Calculated properties

Task: estimate the HSE06 hybrid DFT result for a neutral vacancy on the Ba sublattice (12-fold site) in tetragonal Ba3Cl2O5Tm2 (I4/mmm) (24-site supercell).
Answer: computed largest eigenvalue gap in the neighborhood of the Fermi level 4.891 eV, computed HOMO-LUMO energy gap ΔE_HL 0.000 eV, net μ_spin per cell 10 Bohr magnetons and maximum site-projected spin moment 1.980 Bohr magnetons

Task: estimate the rev-vdW-DF2 result for a two-dimensional crystal of rhombohedral At2Pb (R-3m) (2-layer).
Answer: computed E_gap 1.8 eV